## a-HfO2 (6.7 OH/nm²), reaction Hf(MeCp)2Me2 → Hf(MeCp)2Me* + Me* (Hf(MeCp)2Me2 = dimethylbis(methylcyclopentadienyl)hafnium), 1.19 nm² cell
ωB97M-V//r2SCAN+rVV10 results
remark: r2SCAN+rVV10 missed its lab check on barriers; a lower path may exist; one patch of a glass that a learned potential made; other bonds change too
transition-state energy relative to the separated reactants: 0.00 eV

## aqueous conversion of [Cu(CHN4)(H2O)2] (T-shaped, singlet, ligand bound by 1 ring N) to [Cu(CHN4)(H2O)] (linear, singlet, ligand bound by 1 ring N), balanced by liquid water; ligand, in any protonation state: tetrazolate
PBE0-D3(BJ)/SMD//B3LYP-D4 with no outer waters results
remark: not checked against measurements; a structure keeps a stray imaginary mode
standard free energy change ΔG° at 25 °C: -5.9 kJ/mol

## isolated neutral Mg–Mn atom pair, lowest electronic state found
scalar-relativistic r2SCAN results
E(next) − E(lowest) for the electron configurations found at R = 2.6 Å: 0.04 eV
E(next) − E(lowest) for the electron configurations found at R = 2.8 Å: 0.30 eV
E(next) − E(lowest) for the electron configurations found at R = 3 Å: 0.53 eV

## bare NiSi(010), in the setting Pnma, whose b is the shortest axis, Cl atom (bonded to Ti) of intact adsorbed TiCl4, coverage 0.89 per nm²
PBEsol ΔSCF on r2SCAN+rVV10 geometries results
remark: its lab check passed, but had no case like this; the thin slab distorts; the surface is metastable, as it has a lower form; may be in another magnetic state; at best metastable, as a reacted form is lower
Cl 2p3/2 binding energy (referenced to the Fermi level, calibrated to one measured line): 198.31 eV

## amorphous Si4O5N2, reaction Si-O + H2O → Si-OH + H-O of one molecule with one Si-O bond, mean over 3 typical bonds
r2SCAN+rVV10 results
remark: barely checked against measurements; a learned potential made the glass; probably about 0.2 eV too low, to judge by coupled cluster on molecules; at some sites the attacked bond doesn't fully break; at some sites a higher saddle may lie on the way
transition-state energy relative to the gas-phase molecule and pristine glass: 1.58 eV
activation energy Ea from the lowest-energy pre-reaction state at the bond: 2.00 eV

## perovskite-structured SrSnO3, (111) film at -2% biaxial strain, space group P21/c
PBEsol results
remark: not checked against measurements
ΔE_strain relative to the unstrained structure: 45.9 meV per formula unit
average in-plane stress (tensile positive): -5.9 GPa

## monoclinic ZrO2 (P21/c), N on O's site next to a vacancy of O, charge +1, on the O site with 3 Zr at 2.05 to 2.16 Å and the O site with 4 Zr at 2.15 to 2.27 Å
r²SCAN results
Bader charge on a single O atom at 3.3 Å from the defect centre: -1.35 e
Bader charge on a single Zr atom at 3.3 Å from the defect centre: 2.60 e
Bader charge on a single O atom at 3.4 Å from the defect centre: -1.31 e
Bader charge on a single O atom at 3.9 Å from the defect centre: -1.35 e
Bader charge on a single O atom at 4.0 Å from the defect centre: -1.36 e
Bader charge on a single O atom at 5.0 Å from the defect centre: -1.33 e

## NH3* dissociation into NH2* + H* on the Rh(111) surface at an acac coverage of 1.3 nm⁻², 1.57 nm² cell, acac: acetylacetonate
rev-vdW-DF2 results
remark: not checked against measurements
energy change of the surface reaction, each species adsorbed on its own: 0.26 eV

## an SnS-type monolayer of GeSe, at -1% biaxial strain, in a form with no polar shift, on the polar form's lattice
PBEsol results
remark: not checked against measurements
E_tot w.r.t. the polar form: 19.99 meV per 4-atom cell

## pristine Co(0001), ethanol adsorbed, 0.84 nm² cell
transition-state theory on rev-vdW-DF2//r2SCAN+rVV10 results
remark: this method missed its lab check on desorption
kB T² d ln k_des/dT for molecular desorption at 250 °C: 0.53 eV
log10(k_des/s⁻¹) for molecular desorption at 150 °C: 9.8
log10(k_des/s⁻¹) for molecular desorption at 250 °C: 11.0
log10(k_des/s⁻¹) for molecular desorption at 350 °C: 11.8
log10(k_des/s⁻¹) for molecular desorption at 450 °C: 12.3

## TiN (100), bare, reaction TiI4 → TiI3* + I*, 1.16 nm² cell, gas at 10 Pa
transition-state theory on optB88-vdW//r2SCAN+rVV10 results
remark: r2SCAN+rVV10 missed its lab check on sticking probabilities; the product can fall back, so it assumes a further step that takes 1 s
log10(r_net / s⁻¹) per site at 150 °C, competing reactions neglected: -7.1
log10(r_net / s⁻¹) per site at 250 °C, competing reactions neglected: -5.6
log10(r_net / s⁻¹) per site at 350 °C, competing reactions neglected: -4.6
log10(r_net / s⁻¹) per site at 450 °C, competing reactions neglected: -3.8

## α-cristobalite SiO2(101) surface with a single-silanol density of 4.9 nm⁻², reaction O-H* + SiH2I2 → O-SiH2I* + HI (first ligand exchange), 1.63 nm² cell
transition-state theory on RPBE//r2SCAN+rVV10 results
remark: r2SCAN+rVV10 missed its lab check on barriers
log10 r (r in s⁻¹ per free site), from the gas phase at 1 Torr and 100 °C: -14.7
log10 r (r in s⁻¹ per free site), from the gas phase at 1 Torr and 200 °C: -11.6
log10 r (r in s⁻¹ per free site), from the gas phase at 1 Torr and 300 °C: -9.6
log10 r (r in s⁻¹ per free site), from the gas phase at 1 Torr and 400 °C: -8.2

## O vacancy near the interface of nitrided SiO2 on Si(001), 0.2 Å into the amorphous SiO2 from interface 1, total charge 0, reaction: Si-Si + H2 → Si-H + H-Si
HSE06 results
remark: one path at one site in one model; an end point may not be fully relaxed; not checked against measurements
final-state energy relative to the isolated neutral site and gas-phase H2: 0.31 eV

## a-InGaZnO4 (cooling rate 270 K/ps), O atom (bonded to 1 In, 1 Ga and 1 Zn; 3.65 Å from the defect) at an O vacancy holding two H (charge 0; as two H on metals; the missing O was bonded to 2 In, 1 Ga and 1 Zn; nearest metals Ga at 1.8 Å, In at 2.2 Å, In at 2.3 Å, Zn at 2.3 Å and In at 3.6 Å)
r²SCAN results
remark: such values missed their lab check; a learned potential made the glass
¹⁷O NMR quadrupolar coupling parameter C_Q: 3.90 MHz
electric field gradient asymmetry parameter: 0.39

## Ti2AlC (P63/mmc), Si on C's site
PBEsol on r2SCAN geometries results
remark: not checked against measurements
heat of solution of silicon (references: bulk Si, diamond-phase carbon): 3.48 eV

## H2* + F* → HF* + H* on Mo(321)
harmonic transition-state theory on optB88-vdW//rev-vdW-DF2 results
remark: the same calculation in rev-vdW-DF2 missed its lab check on barriers
common logarithm of the rate constant of the forward reaction in s⁻¹ per site, at 200 °C and unit coverages: -2.2
common logarithm of the rate constant of the forward reaction in s⁻¹ per site, at 300 °C and unit coverages: 0.4
common logarithm of the rate constant of the forward reaction in s⁻¹ per site, at 400 °C and unit coverages: 2.3
log10 of the reverse rate coefficient in s⁻¹ per surface site at 300 °C, for unit coverages of the reacting species: 9.8

## rupture of the Si–N linkage of the Si(NH2)2-NH moiety in a ring-shaped silicon nitride model cluster, Si(NH2)2NH(SiH2NH), by HF in water, 3 further explicit waters, etchant at 1 mol/L, associative path
DLPNO-CCSD(T)/CBS//B3LYP-D4 plus ωB97M-V/SMD solvation results
remark: this method missed its lab check
ΔG(separated reactants → reactant complex) at 25 °C: 9.7 kJ/mol
first transition-state free energy referenced to the reactants at infinite separation (silicon–fluorine bond formation, 25 °C): 18.1 kJ/mol
Gibbs free energy of the first intermediate (adduct) relative to the separated reactants at 25 °C: -46.2 kJ/mol
Gibbs free energy of the second transition state (H transfer) relative to the separated reactants at 25 °C: -20.6 kJ/mol
G(INT2, adduct) − G(separated reactants) at 25 °C: -28.4 kJ/mol
ΔG(TS3, Si–N cleavage + H transfer) vs. separated reactants at 25 °C: -26.3 kJ/mol

## (NO)_Se in free-standing monolayer 2H-WSe2
rev-vdW-DF2 results
remark: a lower bound, as the guest's own compounds aren't counted; not checked against measurements
formation energy for q = 0, W-rich, with μ_N set by N2 gas and μ_O by O2 gas: -0.10 eV
formation energy for q = 0, Se-rich, with μ_N set by N2 gas and μ_O by O2 gas: 0.64 eV

## interstitial H near the interface of pseudomorphic Al0.25Ga0.75As on GaAs(001), 5.6 Å into the Al0.25Ga0.75As from interface 1, bonded to 1 As + 1 Ga at charge +1, bonded to 1 Al at charge -1
HSE06 results
remark: one site in one model
integrated spin density in charge state +1: 0.00 μ_B
nearest-neighbor distance of the H atom, to As, charge state +1: 1.527 Å
partial charge of the hydrogen atom from intrinsic atomic orbitals, charge state +1: -0.05 e

## Al2O3(1-102) (α phase, clean surface), surface O atom (bonded to 4 Al; 2.1 Å below the surface's top heavy atom; one of 10 alike)
r2SCAN+rVV10 results
smallest bonded O–Al distance: 1.82 Å
longest O–Al bond length: 2.02 Å

## a-GaZnO (Ga:Zn = 5:1), O atom (bonded to 3 Ga at 1.88 to 1.92 Å), defect-free, quenched sample 2
r²SCAN results
remark: such values missed their lab check; a learned potential made the glass
¹⁷O NMR quadrupolar coupling parameter C_Q: 5.14 MHz
electric field gradient asymmetry parameter: 0.30

## Ru(CO)4 adsorbed on Ru(0001) precovered with 9.8 H per nm², 1.02 nm² cell
r2SCAN+rVV10//rev-vdW-DF2 results
remark: the same calculation in rev-vdW-DF2 missed its lab check on clean surfaces; it may split as it lands; an adsorbed state may be short-lived
change in adsorption energy relative to the clean surface (positive = weaker binding): 0.89 eV

## 4H-silicon carbide, F_{C}–B_{Si} center, 4H polytype, charge +2, on the Si site with 4 C at 1.88 to 1.89 Å and the C site with 4 Si at 1.88 to 1.90 Å
r²SCAN results
Bader charge on a single C atom at 2.1 Å from the defect centre: -2.61 e
mean Bader charge per atom for 2 C atoms lying 2.2 Å from the defect center: -2.60 e
mean Bader charge per atom for 2 Si atoms lying 2.6 Å from the defect center: 2.77 e
Bader charge on a single Si atom at 2.8 Å from the defect centre: 2.66 e
Bader charge on a single C atom at 3.1 Å from the defect centre: -2.72 e
mean Bader charge per atom for 4 C atoms lying 3.2 Å from the defect center: -2.72 e

## Me-amd ligand loss from AlH(Me-amd)* to give AlH* and Me-amd* on CoAl(110) with Al/Co termination, Me-amd: N,N'-dimethylacetamidinate
harmonic transition-state theory on r2SCAN+rVV10//rev-vdW-DF2 results
remark: the same calculation in rev-vdW-DF2 missed its lab check on barriers; the slab's lower magnetic state isn't used
log10 of the forward rate constant in s⁻¹ at 200 °C: -4.5
log10 of the forward rate constant in s⁻¹ at 300 °C: -1.9
log10 of the forward rate constant in s⁻¹ at 400 °C: 0.0
log10 of the reverse rate coefficient in s⁻¹ per surface site at 300 °C, for unit coverages of the reacting species: 7.0